Calculated properties

r2SCAN ΔSCF on r2SCAN+rVV10 geometries predicts that a Cl atom (bonded to Ru of the surface) of intact adsorbed SnCl4 on clean RuAl(110) surface (1.00 nm⁻² coverage) (remark: its lab check passed, but had no case like this; partly dissociated, with a bond stretched by over 18%; at best metastable, as a reacted form is lower) has a core-level Cl 2p3/2 binding energy (from the Fermi level, calibrated to one measured line) of 197.51 eV. PBEsol ΔSCF on r2SCAN+rVV10 geometries predicts that a Cl atom (bonded to 3 Co of the surface; one of 2 alike) of reacted Cl2 (split into 2 × Cl (on Co)) on Co(0001) (clean surface) (1.19 nm⁻² coverage) (remark: other products may be lower) has a core-level Cl 2p3/2 binding energy (from the Fermi level, calibrated to one measured line) of 198.73 eV. r2SCAN ΔSCF on r2SCAN+rVV10 geometries gives a Cl atom (in Cl5Si2; bonded to Si; Cl-Si 2.12 Å; one of 3 alike) of reacted Si2Cl6 (split into Cl5Si2 (on Cu) and Cl (on Cu)) on Cu(111) (clean surface) (1.14 nm⁻² coverage) (remark: its lab check passed, but had no case like this; other products may be lower) a core-level Cl 2p3/2 binding energy (from the Fermi level, calibrated to one measured line) of 198.92 eV. PBEsol ΔSCF on r2SCAN+rVV10 geometries predicts that a Cl atom (bonded to Ta) of intact adsorbed TaCl5 on Ru(0001) (clean surface) (0.99 nm⁻² coverage) (remark: its lab check passed, but had no case like this; a charge-transfer final state, so the main line may lie higher) has a core-level Cl 2p3/2 binding energy (from the Fermi level, calibrated to one measured line) of 197.82 eV. HSE06 ΔSCF on r2SCAN+rVV10 geometries gives a Cl atom (in Cl3H2HfO3Si; bonded to Hf; one of 3 alike) of the adsorbed product of the step Si-O-H* + HfCl4 → Si-O-HfCl3* + HCl (earlier: SiCl4 binds at O-H and loses Cl as HCl, then H2O replaces the grafted group's Cl with OH, releasing HCl (three times)) on (101) surface of α-cristobalite SiO2 with a single-silanol density of 4.9 nm⁻² (0.61 nm⁻² coverage) (remark: its lab check passed, but had no case like this; the product may have lower forms) a core-level Cl 2p3/2 binding energy (from the vacuum level of the adsorbate-free surface, calibrated to one measured line) of 204.57 eV. r2SCAN ΔSCF on r2SCAN+rVV10 geometries gives a Cl atom (bonded to 3 Ir of the surface) of reacted InCl3 (split into Cl2In (on Ir) and Cl (on Ir)) on Ir(111) (clean surface) (0.98 nm⁻² coverage) (remark: its lab check passed, but had no case like this; other products may be lower) a core-level Cl 2p3/2 binding energy (from the Fermi level, calibrated to one measured line) of 198.73 eV. RPBE ΔSCF on r2SCAN+rVV10 geometries predicts that a Cl atom (bonded to Si of the surface; one of 2 alike) of reacted Cl2 (split into 2 × Cl (on Si)) on clean (010)-oriented NiSi surface (Pnma convention, b shorter than a and c) (0.89 nm⁻² coverage) (remark: its lab check passed, but had no case like this; the thin slab distorts; the surface is metastable, as it has a lower form; other products may be lower) has a core-level Cl 2p3/2 binding energy (from the Fermi level, calibrated to one measured line) of 198.63 eV. r2SCAN ΔSCF on r2SCAN+rVV10 geometries predicts that a Cl atom (bonded to Mo; one of 2 alike) of intact adsorbed MoOCl4 on hydroxylated monoclinic HfO2(-111) surface (2.3 terminal OH/nm², 2.3 bridging OH/nm²) (0.76 nm⁻² coverage) (remark: its lab check passed, but had no case like this; partly dissociated, with a bond stretched by over 18%; a bond of the surface opens; less sure, as electrons probably drifted into a level that the hole pulls down) has a core-level Cl 2p3/2 binding energy (from the vacuum level of the adsorbate-free surface, calibrated to one measured line) of 203.59 eV. r2SCAN ΔSCF on r2SCAN+rVV10 geometries gives a Cl atom (bonded to Al, and to 2 Mo of the surface) of intact adsorbed AlCl3 on Mo(110) (clean surface) (0.89 nm⁻² coverage) (remark: its lab check passed, but had no case like this; at best metastable, as a reacted form is lower) a core-level Cl 2p3/2 binding energy (from the Fermi level, calibrated to one measured line) of 199.32 eV. PBEsol ΔSCF on r2SCAN+rVV10 geometries gives a Cl atom (in C2H6ClSi; bonded to Si) of reacted SiMe2Cl2 (split into C2H6ClSi (on O) and Cl (with no bond to the surface)) on amorphous Al2O3 surface with OH at an areal density of 7.2 nm⁻² (0.90 nm⁻² coverage) (remark: its lab check passed, but had no case like this; one small patch, and a learned potential made the glass; the surface is metastable, as it has a lower form; other products may be lower) a core-level Cl 2p3/2 binding energy (from the vacuum level of the adsorbate-free surface, calibrated to one measured line) of 204.88 eV. PBEsol ΔSCF on r2SCAN+rVV10 geometries gives a Cl atom (in BCl; bonded to B) of reacted BCl3 (split into BCl (on W) and 2 × Cl (on W)) on W(110) (clean surface) (0.88 nm⁻² coverage) (remark: its lab check passed, but had no case like this; other products may be lower) a core-level Cl 2p3/2 binding energy (from the Fermi level, calibrated to one measured line) of 198.51 eV. r2SCAN ΔSCF on r2SCAN+rVV10 geometries gives a Cl atom (bonded to Si of the surface; one of 2 alike) of reacted SnCl4 (split into Cl2Sn (on Si) and 2 × Cl (on Si)) on unpassivated silicon (100) in the p(2×2) tilted-dimer structure (0.85 nm⁻² coverage) (remark: its lab check passed, but had no case like this; other products may be lower) a core-level Cl 2p3/2 binding energy (from the vacuum level of the adsorbate-free surface, calibrated to one measured line) of 204.15 eV. PBEsol ΔSCF on r2SCAN+rVV10 geometries gives a Cl atom (bonded to Hf; accepting an H bond from O; Cl-Hf 2.54 Å; one of 3 alike) of intact adsorbed HfCl4 on amorphous InGaZnO4 surface with OH at an areal density of 6.9 nm⁻² (0.86 nm⁻² coverage) (remark: its lab check passed, but had no case like this; one small patch, and a learned potential made the glass; the surface is metastable, as it has a lower form; a bond of the surface opens) a core-level Cl 2p3/2 binding energy (from the vacuum level of the adsorbate-free surface, calibrated to one measured line) of 202.74 eV. PBEsol ΔSCF on r2SCAN+rVV10 geometries gives a Cl atom (bonded to Al of the surface) of the adsorbed product of the step HfCl4 → HfCl3* + Cl* on Al(111) (clean surface) (0.91 nm⁻² coverage) (remark: its lab check passed, but had no case like this; the product may have lower forms) a core-level Cl 2p3/2 binding energy (from the Fermi level, calibrated to one measured line) of 198.09 eV. PBEsol ΔSCF on r2SCAN+rVV10 geometries gives a Cl atom (bonded to Si) of intact adsorbed SiCl4 on clean (0001) surface of β-Si3N4 (0.67 nm⁻² coverage) (remark: its lab check passed, but had no case like this; the surface is metastable, as it has a lower form; at best metastable, as a reacted form is lower; less sure, as electrons probably drifted into a level that the hole pulls down) a core-level Cl 2p3/2 binding energy (from the vacuum level of the adsorbate-free surface, calibrated to one measured line) of 205.81 eV. PBEsol ΔSCF on r2SCAN+rVV10 geometries predicts that a Cl atom (in C2H6ClSi; bonded to Si, and to Rh of the surface) of reacted SiMe2Cl2 (split into C2H6ClSi (on Rh) and Cl (on Rh)) on Rh(111) (clean surface) (1.01 nm⁻² coverage) (remark: its lab check passed, but had no case like this; other products may be lower) has a core-level Cl 2p3/2 binding energy (from the Fermi level, calibrated to one measured line) of 198.79 eV.